ZrTa (P4/nmm, No. 129) by HSE03 => c13 96.28 GPa, c33 159.9 GPa, c44 58.78 GPa, VRH Poisson's ratio 0.314, polycrystalline longitudinal elastic wave velocity v_l 4.201 km/s, aggregate shear-wave velocity V_S 2.189 km/s